compound & system & method & remark & principal ¹³C hyperfine value (smallest in size) [MHz] & principal ¹³C hyperfine value (middle in size) [MHz] & principal ¹³C hyperfine value (largest in size) [MHz] & core-polarization part of the isotropic ¹³C hyperfine coupling [MHz] \\
\hline
4H-SiC & nitrogen atom occupying a carbon lattice site complexed with a fluorine interstitial defect (N$_{C}$–F$_{i}$), 4H polytype, charge +1, spin 1/2, on the quasi-cubic site of C, about Cs symmetry, nucleus: C with 4 Si at 1.87 to 1.89 Å, 4.31 Å from the atom with the most spin & DFT-HSE06 & this charge is never the stable one & 3.40 & 3.46 & 5.02 & -0.25 \\